Formula	Case	Functional	Remark	Ratio of the out-of-plane polarization in the middle of the film to that of the bulk [%]
a shorted capacitor of polar (Pca21) Hf0.5Zr0.5O2 (111) between Pt(111) electrodes	6 cation planes thick, ordered alloy, fcc Pt strained to fit the film, abrupt single-domain model, polarization counted from cubic fluorite, with 1 O removed for each outermost cation at its top interface, polarized toward the top interface	r²SCAN+rVV10	not checked against measurements; an electrode reconstructed; the film became polar in the plane at an interface	59
a shorted capacitor of polar (Pca21) Hf0.5Zr0.5O2 (001) between O-ended RuO2(100) electrodes	8 cation planes thick, ordered alloy, rutile RuO2 strained to fit the film, abrupt single-domain model, polarization counted from cubic fluorite, with 1 O removed for each outermost cation at its top interface, polarized toward the top interface	r²SCAN+rVV10	not checked against measurements; an electrode reconstructed	77
wurtzite ZnO(0001) capacitor with short-circuited Cu(111) electrodes	8 cation layers, fcc copper pseudomorphic to the film, single ferroelectric domain, abrupt junctions	r²SCAN+rVV10	not checked against measurements; a band edge is near the Fermi level in r2SCAN+rVV10, so carriers may spill into the film	102
(001)-oriented polar orthorhombic Hf0.5Zr0.5O2 (space group Pca2_1) between short-circuited (110)-oriented molybdenum electrodes	8 cation planes thick, ordered alloy, bcc Mo strained to fit the film, single domain, polarization counted from cubic fluorite, with In in place of all the outermost cations and 1/2 O removed for each outermost cation at its top interface, polarized away from the top interface	r²SCAN+rVV10	not checked against measurements; an interface reacted	52
wurtzite Al0.67Sc0.33N(0001) capacitor with short-circuited Pt(111) electrodes	thickness 8 cation planes, zigzag-ordered alloy, fcc Pt electrode strained to the film, abrupt single-domain model, top-interface electrode layer adjacent to the film made entirely of Ru, polarization oriented away from the top interface	r²SCAN+rVV10	not checked against measurements; an electrode reconstructed	103
(001)-oriented polar orthorhombic Hf0.5Zr0.5O2 (space group Pca2_1) between short-circuited (110)-oriented tungsten electrodes	8 cation planes thick, ordered alloy, bcc W strained to fit the film, single domain, polarization counted from cubic fluorite, with Ge in place of all the outermost cations at its top interface, polarized toward the top interface	r²SCAN+rVV10	not checked against measurements; an interface reacted	96
(001)-oriented polar orthorhombic HfO2 (space group Pca2_1) between short-circuited (110)-oriented molybdenum electrodes	8 cation planes thick, bcc Mo strained to fit the film, abrupt single-domain model, polarization counted from cubic fluorite, with 1 O added for each outermost cation at its top interface, polarized away from the top interface	r²SCAN+rVV10	not checked against measurements	100
wurtzite Al0.86B0.14N(0001) sandwiched between short-circuited W-terminated WN(0001) electrodes	film of 8 cation planes, ordered alloy, rarer cation arranged in zigzag chains, WN in the NiAs structure strained in-plane to the film, one polarization domain	r²SCAN+rVV10	not checked against measurements; the electrode is strained by up to 5.5%; an interface reacted	101